Relaxed structures from a DFT study of CH3O adsorbed on Ru(0001) precovered with 1.3 cod per nm²

They can include metastable forms and reference structures, such as a clean host or a free molecule. Learned potentials proposed many of the starting structures, and made any amorphous part.

A slab (C17H27ORu100), relaxed in rev-vdW-DF2 with the first 50 atoms held:
145
Lattice="13.5531 0 0 -6.7765 11.7373 0 0 0 25" pbc="T T F"
Ru 0 1.565 6
Ru 2.711 1.565 6
Ru 5.421 1.565 6
Ru 8.132 1.565 6
Ru 10.842 1.565 6
Ru -1.355 3.912 6
Ru 1.355 3.912 6
Ru 4.066 3.912 6
Ru 6.777 3.912 6
Ru 9.487 3.912 6
Ru -2.711 6.26 6
Ru 0 6.26 6
Ru 2.711 6.26 6
Ru 5.421 6.26 6
Ru 8.132 6.26 6
Ru -4.066 8.607 6
Ru -1.355 8.607 6
Ru 1.355 8.607 6
Ru 4.066 8.607 6
Ru 6.776 8.607 6
Ru -5.421 10.955 6
Ru -2.711 10.955 6
Ru 0 10.955 6
Ru 2.711 10.955 6
Ru 5.421 10.955 6
Ru 1.355 0.782 8.138
Ru 4.066 0.782 8.138
Ru 6.777 0.782 8.138
Ru 9.487 0.782 8.138
Ru 12.198 0.782 8.138
Ru 0 3.13 8.138
Ru 2.711 3.13 8.138
Ru 5.421 3.13 8.138
Ru 8.132 3.13 8.138
Ru 10.843 3.13 8.138
Ru -1.355 5.477 8.138
Ru 1.355 5.477 8.138
Ru 4.066 5.477 8.138
Ru 6.777 5.477 8.138
Ru 9.487 5.477 8.138
Ru -2.711 7.825 8.138
Ru 0 7.825 8.138
Ru 2.711 7.825 8.138
Ru 5.421 7.825 8.138
Ru 8.132 7.825 8.138
Ru -4.066 10.172 8.138
Ru -1.355 10.172 8.138
Ru 1.355 10.172 8.138
Ru 4.066 10.172 8.138
Ru 6.777 10.172 8.138
Ru -0.01 1.555 10.272
Ru 2.723 1.572 10.26
Ru 5.417 1.556 10.265
Ru 8.13 1.565 10.251
Ru 10.856 1.555 10.269
Ru -1.348 3.893 10.284
Ru 1.354 3.908 10.271
Ru 4.063 3.913 10.285
Ru 6.774 3.917 10.259
Ru 9.496 3.917 10.287
Ru -2.708 6.286 10.269
Ru -0.002 6.261 10.265
Ru 2.709 6.259 10.266
Ru 5.417 6.258 10.265
Ru 8.147 6.256 10.274
Ru -4.047 8.601 10.263
Ru -1.37 8.592 10.264
Ru 1.367 8.607 10.261
Ru 4.071 8.597 10.281
Ru 6.769 8.601 10.272
Ru -2.706 10.948 10.266
Ru 0.001 10.947 10.271
Ru -5.423 10.951 10.276
Ru 2.715 10.954 10.269
Ru 5.43 10.979 10.275
Ru 4.042 0.775 12.318
Ru 6.774 0.767 12.345
Ru 2.728 3.145 12.328
Ru 0.03 3.187 12.329
Ru 8.095 3.169 12.341
Ru 1.377 5.445 12.322
Ru 9.45 5.423 12.328
Ru 4.06 5.483 12.337
Ru 6.767 5.494 12.317
Ru 2.716 7.837 12.332
Ru 5.424 7.797 12.334
Ru 4.032 10.111 12.326
Ru -1.34 10.231 12.323
Ru 1.365 10.164 12.315
Ru 9.488 0.722 12.354
Ru 1.394 0.788 12.356
Ru 5.441 3.109 12.351
Ru 10.871 3.133 12.368
Ru -1.346 5.461 12.359
Ru 0.042 7.829 12.356
Ru 8.112 7.778 12.351
Ru -4.011 10.19 12.356
Ru 6.725 10.154 12.352
Ru 12.209 0.768 12.827
Ru -2.705 7.818 12.824
O 6.789 2.348 13.875
H 1.395 0.567 14.214
H 9.393 1.007 14.174
H 10.582 2.964 14.225
H 0.062 7.616 14.2
H 8.068 8.048 14.185
H -4.293 10.013 14.222
H 6.95 10.357 14.245
C 0.25 0.772 14.343
C 10.55 0.808 14.32
H -1.124 5.679 14.258
C -1.089 7.827 14.328
C -4.331 7.856 14.326
C 11.293 2.051 14.39
C -1.828 6.581 14.418
C -3.594 9.102 14.392
C 6.27 11.272 14.421
H 0.711 2.757 14.948
H -0.623 9.814 14.916
H 8.745 5.893 14.975
H 3.276 10.59 14.988
C 0.116 1.911 15.339
C 6.767 2.396 15.296
C -1.214 8.971 15.32
C 9.344 6.741 15.352
C 3.888 11.434 15.351
C -1.332 2.367 15.561
H 6.731 3.447 15.627
C -2.765 6.279 15.585
C -2.659 9.432 15.553
C 5.329 10.955 15.581
H 5.877 1.861 15.666
H 7.677 1.913 15.695
H -1.338 3.454 15.739
H 5.322 9.865 15.739
H -2.667 10.523 15.711
H -2.764 5.194 15.773
H 10.205 0.026 16.306
H 0.588 1.625 16.301
H 8.872 7.056 16.305
H -0.732 8.689 16.277
H 11.8 1.903 16.471
H -2.345 6.75 16.492
H -3.073 8.978 16.471
H 5.749 11.404 16.498

A slab (C17H27ORu100), relaxed in rev-vdW-DF2 with the first 50 atoms held:
145
Lattice="13.5531 0 0 -6.7765 11.7373 0 0 0 25" pbc="T T F"
Ru 0 1.565 6
Ru 2.711 1.565 6
Ru 5.421 1.565 6
Ru 8.132 1.565 6
Ru 10.842 1.565 6
Ru -1.355 3.912 6
Ru 1.355 3.912 6
Ru 4.066 3.912 6
Ru 6.777 3.912 6
Ru 9.487 3.912 6
Ru -2.711 6.26 6
Ru 0 6.26 6
Ru 2.711 6.26 6
Ru 5.421 6.26 6
Ru 8.132 6.26 6
Ru -4.066 8.607 6
Ru -1.355 8.607 6
Ru 1.355 8.607 6
Ru 4.066 8.607 6
Ru 6.776 8.607 6
Ru -5.421 10.955 6
Ru -2.711 10.955 6
Ru 0 10.955 6
Ru 2.711 10.955 6
Ru 5.421 10.955 6
Ru 1.355 0.782 8.138
Ru 4.066 0.782 8.138
Ru 6.777 0.782 8.138
Ru 9.487 0.782 8.138
Ru 12.198 0.782 8.138
Ru 0 3.13 8.138
Ru 2.711 3.13 8.138
Ru 5.421 3.13 8.138
Ru 8.132 3.13 8.138
Ru 10.843 3.13 8.138
Ru -1.355 5.477 8.138
Ru 1.355 5.477 8.138
Ru 4.066 5.477 8.138
Ru 6.777 5.477 8.138
Ru 9.487 5.477 8.138
Ru -2.711 7.825 8.138
Ru 0 7.825 8.138
Ru 2.711 7.825 8.138
Ru 5.421 7.825 8.138
Ru 8.132 7.825 8.138
Ru -4.066 10.172 8.138
Ru -1.355 10.172 8.138
Ru 1.355 10.172 8.138
Ru 4.066 10.172 8.138
Ru 6.777 10.172 8.138
Ru 1.365 3.916 10.246
Ru -1.356 8.607 10.238
Ru -0.005 1.574 10.278
Ru 2.71 1.557 10.268
Ru 5.425 1.579 10.269
Ru 8.155 1.559 10.268
Ru 10.821 1.56 10.27
Ru -1.341 3.915 10.275
Ru 4.062 3.924 10.255
Ru 6.759 3.926 10.254
Ru 9.494 3.913 10.27
Ru -2.718 6.263 10.275
Ru 0.02 6.262 10.3
Ru 2.708 6.254 10.278
Ru 5.416 6.261 10.29
Ru 8.133 6.256 10.268
Ru -4.069 8.606 10.279
Ru 1.355 8.612 10.286
Ru 4.073 8.609 10.268
Ru 6.776 8.608 10.282
Ru -5.42 10.959 10.27
Ru -2.706 10.961 10.274
Ru -0.001 10.972 10.283
Ru 2.716 10.983 10.264
Ru 5.419 10.967 10.27
Ru 1.339 0.756 12.327
Ru 4.093 0.78 12.325
Ru 6.704 0.79 12.326
Ru 12.272 0.784 12.326
Ru 0.017 3.134 12.347
Ru 2.733 3.104 12.327
Ru 5.414 3.126 12.306
Ru -1.391 5.458 12.311
Ru 6.826 5.471 12.318
Ru 9.493 5.513 12.329
Ru 2.691 7.827 12.313
Ru 5.454 7.838 12.338
Ru 8.139 7.823 12.337
Ru -0.026 7.855 12.335
Ru -4.101 10.206 12.325
Ru 6.811 10.175 12.33
Ru 10.87 3.145 12.373
Ru 8.108 3.154 12.353
Ru -2.72 7.823 12.36
Ru -1.371 10.184 12.357
Ru 1.346 10.218 12.352
Ru 4.124 10.193 12.355
Ru 1.347 5.503 12.475
Ru 4.109 5.517 12.481
Ru 9.491 0.795 12.828
O -1.404 8.629 13.862
H 2.855 2.662 14.194
H 8.295 3.309 14.192
H 10.565 3.267 14.247
H 3.943 10.034 14.184
H 1.618 10.087 14.221
C 8.693 2.206 14.325
C 1.313 4.287 14.319
H 2.602 8.103 14.279
C 3.519 11.126 14.325
C 10.143 2.196 14.402
H 0.395 3.627 14.357
C 4.19 6.567 14.397
H 5.095 7.229 14.438
C 2.07 11.144 14.399
C 4.532 5.181 14.594
C 0.979 5.66 14.609
H 5.616 5.024 14.705
H -0.105 5.811 14.736
C 2.489 3.51 14.882
H 6.748 1.622 14.952
C 3.005 7.306 14.985
H 5.462 11.703 14.957
C 11.207 0.062 15.34
C 7.781 1.534 15.337
C -1.544 8.637 15.281
C 3.751 4.183 15.435
C 1.773 6.576 15.526
C 8.107 0.052 15.569
C 10.887 1.547 15.565
H -1.603 7.598 15.647
H -2.465 9.175 15.554
H 11.829 2.094 15.73
H 2.08 2.861 15.684
H 4.443 3.349 15.651
H -0.672 9.142 15.73
H 0.391 11.242 15.743
H 3.399 7.952 15.798
H 1.084 7.373 15.853
H 7.806 2.095 16.293
H 4.404 11.241 16.298
H 3.525 4.635 16.417
H 2.045 6.032 16.447
H 10.283 1.683 16.48
H 1.941 11.66 16.48

A slab (C17H27ORu100), relaxed in rev-vdW-DF2 with the first 50 atoms held:
145
Lattice="13.5531 0 0 -6.7765 11.7373 0 0 0 25" pbc="T T F"
Ru 0 1.565 6
Ru 2.711 1.565 6
Ru 5.421 1.565 6
Ru 8.132 1.565 6
Ru 10.842 1.565 6
Ru -1.355 3.912 6
Ru 1.355 3.912 6
Ru 4.066 3.912 6
Ru 6.777 3.912 6
Ru 9.487 3.912 6
Ru -2.711 6.26 6
Ru 0 6.26 6
Ru 2.711 6.26 6
Ru 5.421 6.26 6
Ru 8.132 6.26 6
Ru -4.066 8.607 6
Ru -1.355 8.607 6
Ru 1.355 8.607 6
Ru 4.066 8.607 6
Ru 6.776 8.607 6
Ru -5.421 10.955 6
Ru -2.711 10.955 6
Ru 0 10.955 6
Ru 2.711 10.955 6
Ru 5.421 10.955 6
Ru 1.355 0.782 8.138
Ru 4.066 0.782 8.138
Ru 6.777 0.782 8.138
Ru 9.487 0.782 8.138
Ru 12.198 0.782 8.138
Ru 0 3.13 8.138
Ru 2.711 3.13 8.138
Ru 5.421 3.13 8.138
Ru 8.132 3.13 8.138
Ru 10.843 3.13 8.138
Ru -1.355 5.477 8.138
Ru 1.355 5.477 8.138
Ru 4.066 5.477 8.138
Ru 6.777 5.477 8.138
Ru 9.487 5.477 8.138
Ru -2.711 7.825 8.138
Ru 0 7.825 8.138
Ru 2.711 7.825 8.138
Ru 5.421 7.825 8.138
Ru 8.132 7.825 8.138
Ru -4.066 10.172 8.138
Ru -1.355 10.172 8.138
Ru 1.355 10.172 8.138
Ru 4.066 10.172 8.138
Ru 6.777 10.172 8.138
Ru 6.772 8.606 10.239
Ru 0.005 1.578 10.279
Ru 2.711 1.585 10.269
Ru 5.423 1.573 10.273
Ru 8.144 1.556 10.27
Ru 10.842 1.56 10.27
Ru -1.352 3.919 10.267
Ru 1.371 3.908 10.26
Ru 4.051 3.905 10.286
Ru 6.775 3.913 10.266
Ru 9.488 3.916 10.269
Ru 2.708 6.247 10.279
Ru -2.715 6.253 10.266
Ru -0.01 6.268 10.264
Ru 5.42 6.265 10.282
Ru 8.141 6.261 10.284
Ru -4.068 8.603 10.273
Ru -1.344 8.609 10.274
Ru 1.365 8.631 10.27
Ru 4.063 8.596 10.273
Ru 0.019 10.945 10.258
Ru 2.691 10.947 10.259
Ru -5.423 10.954 10.289
Ru -2.712 10.95 10.257
Ru 5.439 10.967 10.264
Ru 4.075 0.794 12.34
Ru 9.515 0.845 12.327
Ru 12.209 0.798 12.322
Ru -0.065 3.128 12.327
Ru 5.502 3.127 12.329
Ru 8.135 3.148 12.329
Ru 10.851 3.114 12.328
Ru 6.797 5.435 12.324
Ru -1.379 5.498 12.328
Ru 9.494 5.47 12.336
Ru -2.726 7.807 12.322
Ru -0.039 7.767 12.317
Ru 5.444 7.814 12.339
Ru -1.377 10.13 12.349
Ru -4.019 10.152 12.315
Ru 4.068 10.207 12.333
Ru 6.771 10.179 12.346
Ru 1.314 0.8 12.377
Ru 6.829 0.804 12.35
Ru 1.315 5.474 12.356
Ru 4.091 5.482 12.368
Ru 2.709 7.817 12.353
Ru 8.143 7.83 12.366
Ru 2.735 3.124 12.825
Ru 1.364 10.162 12.831
O 6.766 8.605 13.853
H 1.628 0.62 14.233
H 3.895 0.624 14.167
H 6.527 0.604 14.214
H 1.473 5.617 14.193
H 2.962 8.041 14.248
H 4.114 10.013 14.178
H -1.423 10.362 14.19
C 3.484 1.722 14.327
C 1.881 4.518 14.325
H 3.769 5.563 14.262
C -0.268 10.188 14.33
C 2.963 10.191 14.33
C 2.035 1.703 14.389
C 3.328 4.509 14.427
C 2.245 8.932 14.419
C 0.457 11.442 14.394
H 10.206 0.433 14.948
H -0.076 3.927 14.912
H 5.419 2.319 14.975
H -0.727 8.219 14.977
C 0.951 3.831 15.312
C 6.781 8.564 15.278
C 2.833 11.324 15.334
C 4.384 2.381 15.36
C -0.134 9.072 15.354
C 1.268 2.346 15.54
C 8.162 0.047 15.556
C 4.047 3.857 15.604
H 6.79 7.514 15.611
C 1.314 8.619 15.587
H 7.684 9.077 15.645
H 8.151 1.138 15.705
H 0.323 1.797 15.681
H 5.882 9.073 15.667
H 4.979 4.41 15.802
H 1.325 7.533 15.774
H 4.365 1.806 16.307
H 0.955 4.383 16.275
H -0.607 9.38 16.308
H 3.303 11.029 16.295
H 1.854 2.209 16.466
H 3.415 3.971 16.503
H 1.729 9.092 16.495
H 0.969 11.336 16.476

A slab (C17H27ORu100), relaxed in rev-vdW-DF2 with the first 50 atoms held:
145
Lattice="13.5531 0 0 -6.7765 11.7373 0 0 0 25" pbc="T T F"
Ru 0 1.565 6
Ru 2.711 1.565 6
Ru 5.421 1.565 6
Ru 8.132 1.565 6
Ru 10.842 1.565 6
Ru -1.355 3.912 6
Ru 1.355 3.912 6
Ru 4.066 3.912 6
Ru 6.777 3.912 6
Ru 9.487 3.912 6
Ru -2.711 6.26 6
Ru 0 6.26 6
Ru 2.711 6.26 6
Ru 5.421 6.26 6
Ru 8.132 6.26 6
Ru -4.066 8.607 6
Ru -1.355 8.607 6
Ru 1.355 8.607 6
Ru 4.066 8.607 6
Ru 6.776 8.607 6
Ru -5.421 10.955 6
Ru -2.711 10.955 6
Ru 0 10.955 6
Ru 2.711 10.955 6
Ru 5.421 10.955 6
Ru 1.355 0.782 8.138
Ru 4.066 0.782 8.138
Ru 6.777 0.782 8.138
Ru 9.487 0.782 8.138
Ru 12.198 0.782 8.138
Ru 0 3.13 8.138
Ru 2.711 3.13 8.138
Ru 5.421 3.13 8.138
Ru 8.132 3.13 8.138
Ru 10.843 3.13 8.138
Ru -1.355 5.477 8.138
Ru 1.355 5.477 8.138
Ru 4.066 5.477 8.138
Ru 6.777 5.477 8.138
Ru 9.487 5.477 8.138
Ru -2.711 7.825 8.138
Ru 0 7.825 8.138
Ru 2.711 7.825 8.138
Ru 5.421 7.825 8.138
Ru 8.132 7.825 8.138
Ru -4.066 10.172 8.138
Ru -1.355 10.172 8.138
Ru 1.355 10.172 8.138
Ru 4.066 10.172 8.138
Ru 6.777 10.172 8.138
Ru 10.841 1.559 10.245
Ru -0.005 1.555 10.287
Ru 2.71 1.566 10.272
Ru 5.415 1.562 10.258
Ru 8.128 1.566 10.261
Ru -1.356 3.894 10.281
Ru 1.355 3.913 10.273
Ru 4.064 3.915 10.28
Ru 6.777 3.915 10.262
Ru 9.498 3.916 10.297
Ru -2.704 6.284 10.275
Ru -0.005 6.255 10.268
Ru 2.708 6.26 10.274
Ru 5.421 6.261 10.279
Ru 8.144 6.254 10.269
Ru -4.047 8.594 10.262
Ru -1.374 8.592 10.265
Ru 1.374 8.615 10.257
Ru 4.069 8.612 10.288
Ru 6.775 8.604 10.266
Ru -2.7 10.943 10.277
Ru 0.004 10.944 10.285
Ru -5.413 10.955 10.278
Ru 2.719 10.952 10.256
Ru 5.42 10.961 10.279
Ru 1.4 0.794 12.329
Ru 4.047 0.775 12.324
Ru 6.753 0.77 12.348
Ru 9.487 0.758 12.318
Ru 2.709 3.127 12.334
Ru 5.445 3.112 12.348
Ru 10.841 3.112 12.349
Ru 0.048 3.151 12.324
Ru 8.114 3.161 12.347
Ru 9.454 5.427 12.33
Ru 1.383 5.458 12.329
Ru 4.066 5.473 12.334
Ru 6.774 5.487 12.322
Ru 2.687 7.784 12.321
Ru 5.421 7.791 12.338
Ru -1.33 10.226 12.327
Ru 1.36 10.185 12.309
Ru 6.793 10.188 12.312
Ru -1.346 5.444 12.372
Ru 0.041 7.827 12.355
Ru 8.129 7.764 12.352
Ru -4.019 10.201 12.371
Ru 12.23 0.781 12.467
Ru 4.085 10.122 12.483
Ru -2.697 7.816 12.825
O 6.745 2.342 13.886
H 9.07 0.917 14.201
H -1.1 5.658 14.249
H 0.074 7.601 14.195
H 8.082 8.016 14.185
H -4.273 10.003 14.24
C 11.242 1.436 14.312
H 11.136 2.564 14.349
C -4.316 7.837 14.329
C -1.079 7.809 14.326
H 7.094 10.112 14.263
C -1.814 6.56 14.405
H 5.075 8.422 14.447
C -3.582 9.085 14.402
C 4.962 9.537 14.402
C 12.6 1.036 14.598
C 3.598 9.949 14.607
H -0.274 1.892 14.721
H 2.908 9.099 14.724
C 9.981 0.818 14.891
H -0.608 9.787 14.943
H 8.754 5.873 14.975
C 6.206 10.187 14.975
C 6.539 2.397 15.294
C 9.362 6.716 15.35
C -1.203 8.941 15.334
H 5.569 1.935 15.54
C 3.156 11.131 15.455
C 6.229 11.623 15.504
H 6.537 3.449 15.622
C -2.748 6.241 15.569
C -2.648 9.404 15.567
H 9.644 1.505 15.695
H -2.748 5.151 15.731
H -2.654 10.492 15.734
H 2.093 10.96 15.703
H 0.502 0.072 15.791
H 7.347 1.85 15.809
H 6.567 9.524 15.79
H 8.901 7.029 16.309
H -0.727 8.642 16.29
H 3.691 11.104 16.422
H 5.656 11.677 16.447
H -2.323 6.691 16.484
H -3.062 8.942 16.481
